DFT results

PBEsol predicts that Ag substituting for Co in Co2FeAl [Fm-3m] (1 in 16) has a lattice parameter a of 5.669 Å, an average of the 8 shortest interatomic distances from the doping site of 2.538 Å and a per-atom volume change ΔV/V$_{0}$ of 2.244 %.
r²SCAN+D3(BJ) gives Sn-site Al (Al$_{\mathrm{Sn}}$) (site 2 of 3) in HfS$_{5}$Se$_{3}$Sn$_{3}$ [Pm] (1 in 9) a lattice parameter a of 8.833 Å, a b-axis length of 3.654 Å, a cell parameter along the c axis of 8.931 Å, an average of the 6 shortest interatomic distances from the doping site of 2.504 Å and a per-atom volume change ΔV/V$_{0}$ of -1.290 %.
r²SCAN+D3(BJ) gives HfZr3Se6Te2 [Cm] a lattice parameter a of 26.43 Å, a b-axis length of 3.829 Å and a cell parameter along the c axis of 6.630 Å.
r2SCAN predicts that rock-salt ClK [Fm$\bar{3}$m] has a lattice parameter a of 6.293 Å, a volumetric mass density of 1.986 g/cm³, a mean nearest-neighbour (NN) spacing of 3.147 Å and an average bond length from Cl to its 6 closest atoms of 3.147 Å. Experimentally, it has a = 6.291 Å (rock salt) and a density of 1.98 g/cm³ (cubic, 298 K).
r2SCAN predicts that an atomically thin sheet of CaO$_{6}$S$_{2}$ has a lattice parameter a of 5.655 Å and a geometric thickness (center to center of the outermost atoms) of 2.850 Å.
r2SCAN gives InGa6P3As4 [R3m] a lattice parameter a of 3.986 Å and a cell parameter along the c axis of 68.46 Å.
PBEsol predicts that CeN [Fm-3m] has a lattice parameter a of 4.989 Å. When it is measured, a = 5.02 Å (NaCl type).
r2SCAN gives As-site Si (Si$_{\mathrm{As}}$) (site 1 of 2) in ordered Ga$_{0.5}$Al$_{0.5}$As$_{0.75}$Sb$_{0.25}$ [Cmm2] (1 in 12) a lattice parameter a of 8.193 Å, a b-axis length of 8.202 Å, a cell parameter along the c axis of 5.792 Å, an average of the 4 shortest interatomic distances from the doping site of 2.427 Å and a per-atom volume change ΔV/V$_{0}$ of -0.093 %.
r2SCAN predicts that V$_{3}$W [Fm$\bar{3}$m] has a lattice parameter a of 6.058 Å.
r2SCAN gives Sn-site B (B$_{\mathrm{Sn}}$) in Ca$_{2}$O$_{4}$Sn [Pbam] (1 in 4) a lattice parameter a of 5.809 Å, a b-axis length of 9.332 Å, a cell parameter along the c axis of 3.326 Å, an average of the 6 shortest interatomic distances from the doping site of 2.107 Å and a per-atom volume change ΔV/V$_{0}$ of -1.283 %.
PBEsol gives ordered Cd$_{0.5}$Zn$_{0.5}$SiAs$_{2}$ [I$\bar{4}$] a lattice parameter a of 5.733 Å, a cell parameter along the c axis of 10.99 Å, a volumetric mass density of 4.907 g/cm³, a mean nearest-neighbour (NN) spacing of 2.409 Å and an average bond length from Si to its 4 closest atoms of 2.372 Å.
PBEsol predicts that Sr-site Eu (Eu$_{\mathrm{Sr}}$) (next to 12 Al, 1 Ca and 3 Sr) in ordered Sr$_{0.75}$Ca$_{0.25}$Al$_{2}$ [Cm] (1 in 9) has a lattice parameter a of 9.926 Å, a b-axis length of 5.733 Å, a cell parameter along the c axis of 9.954 Å, an average of the 16 shortest interatomic distances from the doping site of 3.386 Å and a per-atom volume change ΔV/V$_{0}$ of -0.733 %.
r2SCAN predicts that Ta-site Mo (Mo$_{\mathrm{Ta}}$) (site 2 of 2) in ordered Ta$_{0.5}$Nb$_{0.5}$P [C2] (1 in 9) has a lattice parameter a of 4.699 Å, a b-axis length of 11.42 Å, a cell parameter along the c axis of 7.430 Å, an average of the 6 shortest interatomic distances from the doping site of 2.507 Å and a per-atom volume change ΔV/V$_{0}$ of -0.606 %.
r2SCAN predicts that In substituting for Al in La6AlBi [P4/mmm] (1 in 4) has a lattice parameter a of 5.041 Å, a cell parameter along the c axis of 10.10 Å, an average of the 12 shortest interatomic distances from the doping site of 3.591 Å and a per-atom volume change ΔV/V$_{0}$ of 0.641 %.
r2SCAN gives Al-site Hg (Hg$_{\mathrm{Al}}$) (site 2 of 2) in D022 Al$_{3}$V (1 in 27) a lattice parameter a of 3.752 Å, a cell parameter along the c axis of 8.299 Å, an average of the 12 shortest interatomic distances from the doping site of 2.786 Å and a per-atom volume change ΔV/V$_{0}$ of 1.128 %.
HSE06 gives Ba$_{2}$In$_{2}$O$_{5}$ [C2/m] a lattice parameter a of 11.88 Å, a b-axis length of 4.311 Å, a cell parameter along the c axis of 6.371 Å, a volumetric mass density of 6.266 g/cm³, a mean nearest-neighbour (NN) spacing of 2.194 Å and a β (conventional cell) of 108.3 deg.